DFT results

NbAg7 (Fm-3m, cubic) by PET-OMat-S (machine-learned potential) -> arithmetic mean of the Voigt and Reuss shear moduli 24.16 GPa, Hill-averaged Young's modulus 66.79 GPa, elastic stiffness c11 111.8 GPa, elastic stiffness c12 86.15 GPa, elastic stiffness c44 36.90 GPa, VRH Poisson's ratio 0.382
CrPt7 (I4/mmm), +1.5% uniaxial strain along [001] by GGA-PBEsol -> theoretical band gap 0.00 eV
NbTe2 (P63/mmc), +1% biaxial strain in the (0001) plane by rev-vdW-DF2 -> theoretical band gap 0.00 eV; vs experimental value: unstrained NbTe2 (C2/m): band gap = 0 eV (a metal, no gap)
HgCd3S3Te (R3m, rhombohedral) by PET-MAD-S 1.6 (machine-learned potential) (remark: without LO-TO splitting) -> top zone-centre optical mode 288 1/cm
UPd2Ge2 (I4/mmm, tetragonal) by HSE (remark: not the ground state) -> theoretical band gap 0.00 eV
Gd2MoO6 (I-42m, tetragonal), at 12 gigapascals by GGA-PBEsol -> relative volume variation -7.675 %
Co2AlSn2 (P-3m1, trigonal), ε_biax = +2% in the (10-10) plane, all other strains zero by GGA-PBEsol -> density of electronic states g(E) within roughly 0.2 eV on either side of the Fermi level 0.382 states/eV per atom, E_strained − E_unstrained 12.05 meV/atom, direction-averaged in-plane stress σip (positive for tension) 5.829 GPa
NbTa4PtAl2 (Pm, monoclinic) by r²SCAN (remark: doubtful) -> density of electronic states g(E) within roughly 0.2 eV on either side of the Fermi level 0.550 states/eV per atom
MgZrPd (P-62m) by r²SCAN -> elastic stiffness c33 116.6 GPa, elastic stiffness c44 45.30 GPa, VRH Poisson's ratio 0.388, longitudinal sound speed in the polycrystalline material 4.713 km s⁻¹, isotropic aggregate VS 2.018 km s⁻¹, Debye temperature ΘD from the average sound velocity 254.6 K
AgHgF5 (Immm) by SCAN+rVV10 (remark: doubtful: it includes the strain energy of another functional's geometry) -> formation energy per atom -1.29 eV/atom
Cu2SiS3 (Cm, monoclinic) by GGA-PBEsol -> volume per atom 17.2 Å3/atom
TiWCSi (R3m, rhombohedral) by MACE-MPA-0 (machine-learned potential) -> bulk modulus B0 187 GPa